First-principles data

When Na1 S1 Sc1 Te1 in Cc is calculated with PET-MAD-S 1.6+D3(BJ) (machine-learned potential), the shear modulus (Hill average) is 23.20 GPa, the Young's modulus (Hill average) is 56.84 GPa, the Poisson's ratio (Hill average) is 0.225, the longitudinal speed of sound in a polycrystal is 4.138 km/s, the transverse speed of sound in a polycrystal is 2.465 km/s and the elastic Debye temperature is 278.8 K.

When Ba1 N2 Zr1 in P4/nmm is calculated with PBEsol, the formation energy is -1.43 eV/atom.

When Cu1 Li1 Ni4 in P2/m is calculated with PET-OMat-S (machine-learned potential), the volume is 11.0 Å³/atom.

We ran r²SCAN on La2Ni3Ge in P-6m2 (remark: without LO-TO splitting) and found that its highest zone-center phonon frequency is 240 cm-1.

When ordered Hf0.5Zr0.5S1.5Se0.5 in Pm (ε_[001] = -2%, uniaxial) is calculated with DSH, the calculated smallest direct gap is 1.838 eV.

When MgHf3ZrZn in I4/mmm is calculated with PBEsol, the volume is 20.6 Å³/atom.

We ran RPA@r2SCAN on N1 Ti2 Zn1 in R-3m and found that its formation energy is -1.02 eV/atom.

When Nb4GeSiN2 in P-6m2 is calculated with HSE06, the calculated band gap is 0.00 eV.

When Cu1 In1 Mg1 Te3 in Cm is calculated with LDA, the hole mass (harmonic mean over directions) is 0.169 m_e.

We ran r²SCAN on Al2 Ru3 Si1 in Cmmm and found that its lowest optical phonon at the zone centre (negative if imaginary) is 140.5 cm⁻¹.

We ran PET-OMat-S+D3(BJ) (machine-learned potential) on ordered Mg0.5Zn0.5S0.5Se0.5 in R3m and found that its volume is 22.5 Å³/atom.

We ran r2SCAN+rVV10 on Ge2 Ir1 La1 Sn1 in I4mm and found that its formation energy is -0.70 eV/atom.

When Sn1 Ta3 in Pm-3n (-3.6% (001) biaxial strain) is calculated with HSE06, the density of states within about 0.2 eV of the Fermi level is 0.709 states/eV per atom, the energy relative to the unstrained cell is 63.95 meV/atom and the mean in-plane stress, positive in tension is -15.28 GPa.

When InGa3AlN5 in R3m is calculated with PBEsol, the formation energy is -0.58 eV/atom.

When Al1 Ni1 Pt1 Ti1 in F-43m is calculated with PBEsol, the bulk modulus is 193 GPa.

When ordered Ta4Al0.5Ga0.5Ge in P422 is calculated with r2SCAN+SOC, the volume is 16.8 Å³/atom.

When Al1 Se1 Zr1 in P4/nmm is calculated with LDA, the formation energy is -0.93 eV/atom.

We ran PBEsol+DMFT on MgNiP in P-6m2 and found that its calculated band gap is 0.00 eV.

When In1 Li1 Mg2 Se4 in Cm is calculated with MACE-MPA-0 (machine-learned potential), the formation energy is -1.06 eV/atom.

When WSi in P4/nmm (-1% uniaxial strain along [100]) is calculated with LDA, the volume is 13.7 Å³/atom.

We ran PBEsol+SOC on Ga3 Gd1 O6 in R3 (ε_[0001] = -1.2%, uniaxial) and found that its net magnetic moment is 0.70 μB/atom.

We ran r²SCAN on Ag1 Au2 Mg3 in P4/mmm (using the Mg3Ir2Ag cell parameters) and found that its resistivity from phonons at 300 K (in the basal plane) is 3.742 μΩ cm, its resistivity from phonons at 300 K (along c) is 4.066 μΩ cm, its electron-phonon coupling constant λ is 0.225 and its electrons' mean free path at 300 K is 26.48 nm.

When Ag5 In1 Sb1 in P4/mmm is calculated with r²SCAN, the volume is 20.4 Å³/atom.

We ran PBEsol on Ge3 La2 Ni4 Zn1 in P-4m2 and found that its bulk modulus is 123 GPa.

We ran r²SCAN on chalcopyrite beryllium silicon nitride in I-42d and found that its shear modulus (Hill average) is 187.3 GPa, its Young's modulus (Hill average) is 444.6 GPa, its elastic constant C11 is 386.5 GPa, its elastic constant C12 is 147.6 GPa and its elastic constant C13 is 159.8 GPa.

When SrBi2O6 in P-31m is calculated with PBEsol, the bulk modulus is 80 GPa.

We ran OFR2 on C1 Hf1 In1 Sc2 in P4/mmm and found that its density of states within about 0.2 eV of the Fermi level is 0.404 states/eV per atom.

When Ba2 Fe1 La1 O6 in Fm-3m is calculated with LC-ωPBE (remark: not the ground state), the volume is 14.5 Å³/atom.

When Pt1 Ta1 in Pmma is calculated with EAM (force field) (remark: doubtful: it relaxed to a cell whose proportions differ from the given one's by over 8%; without LO-TO splitting), the highest zone-center phonon frequency is 160 cm-1.

When C1 Ge1 Si4 in P3m1 is calculated with LDA, the density of states within about 0.2 eV of the Fermi level is 0.137 states/eV per atom.

We ran PBEsol on CsKH2S2 in Pm (+2% biaxial strain in the (100) plane) (remark: without LO-TO splitting) and found that its highest zone-center phonon frequency is 2556 cm-1.

We ran LDA on Co1 Cu1 P1 in P4/nmm and found that its net magnetic moment is 0.00 μB/atom.